{"compound": "Ti4Ge3Si", "space_group": "P21/m", "system": "(014) surface", "method": "r²SCAN", "vacuum work function [eV]": 4.37}
{"compound": "W3Mo", "space_group": "Fm-3m", "system": "(110) surface", "method": "r²SCAN", "vacuum work function [eV]": 4.79}
{"compound": "CoFeSi2", "space_group": "P2_1", "system": "(20-1)-oriented surface", "method": "r²SCAN", "vacuum work function [eV]": 4.90}
{"compound": "LaPd2Au", "space_group": "Pmma", "system": "(112) surface", "method": "r²SCAN", "vacuum work function [eV]": 3.62}
{"compound": "MoV", "space_group": "Cmmm", "system": "(010)-oriented surface", "method": "r²SCAN", "vacuum work function [eV]": 4.74}
{"compound": "Al2Ga2Ce", "space_group": "I4/mmm", "system": "(103)-oriented surface", "method": "r²SCAN", "vacuum work function [eV]": 3.96}
{"compound": "MoTaTi", "space_group": "I4mm", "system": "(110)-oriented surface", "method": "r²SCAN", "vacuum work function [eV]": 4.65}
{"compound": "ZnBe3Ti2", "space_group": "P6_3/mmc", "system": "(10-10)-oriented surface", "method": "r²SCAN", "vacuum work function [eV]": 3.79}
{"compound": "Ir3Mo", "space_group": "P6_3/mmc", "system": "(10-10)-oriented surface", "method": "r²SCAN", "vacuum work function [eV]": 5.19}
{"compound": "Pb7Rh3", "space_group": "Im-3m", "system": "(111)-oriented surface", "method": "r²SCAN", "vacuum work function [eV]": 3.94}
{"compound": "Ni3Mg2Si Laves phase", "system": "(11-20)-oriented surface, no spin", "method": "r2SCAN+rVV10", "vacuum work function [eV]": 3.98}
{"compound": "Al6NiLa", "space_group": "P4/mmm", "system": "(102)-oriented surface, no spin", "method": "r²SCAN", "vacuum work function [eV]": 4.30}